First-principles data

Compound & System & Functional & Remark & Shortest nonbonded distance from adsorbate H to surface Ti [Å] \\
\hline
SiHMe3 adsorbed on fluorinated rutile TiO2(110), with 5.2 terminal F and 5.2 bridging F per nm² & molecular adsorbate, areal density 0.87 nm⁻² & r²SCAN+rVV10 & the surface is metastable, as it has a lower form; at best metastable, as a reacted form is lower in r2SCAN+rVV10 & 3.52 \\